Within r2SCAN + harmonic transition-state theory, C migration by the interstitial mechanism in NiAl [Pm-3m] (under 1 bar each of CH4 and H2, as if the solution stayed dilute and no compound formed) (remark: not checked against measurements) is found to have a log10 P (permeability in atoms/m/s, T = 100 °C) of -32.6, a log10 P (permeability in atoms/m/s, T = 400 °C) of -5.7 and a log10 P (permeability in atoms/m/s, T = 800 °C) of 7.1.
Interstitial phosphorus diffusion in Mo [Im-3m, No. 229] (at 1 bar P2, assuming a dilute solution and no compound formation) was studied in r2SCAN+rVV10 + harmonic transition-state theory on rescaled r2SCAN geometries and vibrations (remark: not checked against measurements; the barrier differs much at the rougher settings that chose the path), where its log10 P (permeability in atoms/m/s, T = 100 °C) equals -26.7, its log10 P (permeability in atoms/m/s, T = 400 °C) equals -7.3 and its log10 P (permeability in atoms/m/s, T = 800 °C) equals 1.8.
Within RPBE + harmonic transition-state theory on rescaled r2SCAN geometries and vibrations, interstitial oxygen diffusion in TiAl [P4/mmm, No. 123] (direction of maximum diffusivity, only weakly anisotropic, in 1 bar O2, extrapolated from the dilute limit ignoring compound formation) (remark: not checked against measurements; run without spin, though r2SCAN would give the crystal moments; a lower path may have been missed; reaching this path from the most stable site may cost more; beyond the dilute limit, so only a formal value) is found to have a log10 P (permeability in atoms/m/s, T = 100 °C) of 42.8, a log10 P (permeability in atoms/m/s, T = 400 °C) of 31.8 and a log10 P (permeability in atoms/m/s, T = 800 °C) of 26.9.
Interstitial sulfur diffusion in TiSi2 [Fddd, No. 70] (stable configuration: substitutional S plus the Si it ejects, parallel to [001], the direction of highest diffusivity, shortest cell edge a, longest c, in 1 bar S2, treated as a dilute solid solution with no compound phases forming) was studied in r2SCAN + harmonic transition-state theory (remark: not checked against measurements), where its log10 P (permeability in atoms/m/s, T = 100 °C) equals -21.9, its log10 P (permeability in atoms/m/s, T = 400 °C) equals -4.2 and its log10 P (permeability in atoms/m/s, T = 800 °C) equals 4.0.